When Ag on Si's site in Si2CN4 in Aea2 (with chemical potentials relative to the elements of 0 eV for Ag and -2.98 eV for Si) is calculated with r2SCAN with HSE06 band edges (remark: the host itself is unstable; the chemical potentials are unsure; not converged with the cell's size; not checked against measurements), the formation energy with Fermi level at valence band top (charge +2) is 3.92 eV, the formation energy with Fermi level at valence band top (charge +1) is 4.79 eV, the formation energy with Fermi level at valence band top (charge 0) is 6.53 eV, the formation energy with Fermi level at valence band top (charge -1) is 8.01 eV, the formation energy with Fermi level at valence band top (charge -2) is 10.46 eV and the formation energy with Fermi level in mid gap is 4.68 eV. We ran r2SCAN+rVV10 with HSE06 band edges on Auᵢ in ordered Mg₀.₅Zn₀.₅Se in P-4m2, #115 (alloy with ordered site occupancies, growth conditions best suited to forming the defect, μ_Au − μ_Au(elemental) = 0 eV) (remark: a lower state may be missing; not checked against measurements) and found that its formation energy with Fermi level at valence band top (charge +2) is 0.76 eV, its formation energy with Fermi level at valence band top (charge +1) is 0.24 eV, its formation energy with Fermi level at valence band top (charge 0) is 2.65 eV, its formation energy with Fermi level at valence band top (charge -1) is 4.95 eV and its formation energy with Fermi level in mid gap is 1.71 eV. When Rh on Ga's site in GaAl3P4 in P-43m (an ordered alloy, with the pure elements as reservoirs) is calculated with hybrid DFT (HSE06) (remark: a hybrid suits this metal reservoir poorly; not checked against measurements), the formation energy with Fermi level at valence band top (charge -2) is 5.34 eV. When H on F's site in orthorhombic YF3 in Pnma (on the 8d site with 3 Y + 8 F neighbours at a mean 2.55 Å, in the growth that favours it most, with chemical potentials relative to the elements of -0.71 eV for H and -5.66 eV for F) is calculated with r2SCAN with HSE06 band edges (remark: an unsure finite-size correction; not checked against measurements), the formation energy with Fermi level at valence band top (charge -3) is 28.77 eV and the formation energy with Fermi level at valence band top (charge -4) is 38.68 eV. We ran r2SCAN with HSE06 band edges on Ba_Si in zircon-type ZrSiO₄ (at the chemical-potential limit giving the lowest formation energy, Δμ(Ba) = -5.82 eV, Δμ(Si) = -7.11 eV (elemental references)) (remark: not converged with the cell's size; an unsure finite-size correction; not checked against measurements) and found that its formation energy with Fermi level at valence band top (charge +4) is 5.33 eV. When interstitial Ti in Zn4SeS3 in P-43m (an ordered alloy, in the growth that favours it most, with chemical potentials relative to the elements of -1.35 eV for Ti) is calculated with r2SCAN with HSE06 band edges (remark: a lower state may be missing; an unsure finite-size correction; not checked against measurements), the formation energy with Fermi level at valence band top (charge +4) is -1.14 eV and the formation energy with Fermi level at valence band top (charge +3) is -0.84 eV. When Cd_Mg in ordered Mg₀.₁₂₅Zn₀.₈₇₅Se in F-43m, #216 (atomically ordered alloy, growth limit most favourable to defect formation, cadmium and magnesium chemical potentials of 0 and -1.42 eV, respectively, measured from the elements) is calculated with r2SCAN with HSE06 band edges (remark: not checked against measurements), the formation energy with Fermi level at valence band top (charge +2) is 1.03 eV, the formation energy with Fermi level at valence band top (charge 0) is 0.06 eV and the formation energy with Fermi level in mid gap is 0.06 eV. When Ag_Al in ordered In₀.₅Al₀.₅P in P-4m2, #115 (at the chemical-potential limit giving the lowest formation energy, Δμ(Ag) = 0 eV, Δμ(Al) = -1.42 eV (elemental references)) is calculated with r2SCAN with HSE06 band edges (remark: not converged with the cell's size; not checked against measurements), the formation energy with Fermi level at valence band top (charge +1) is 1.98 eV.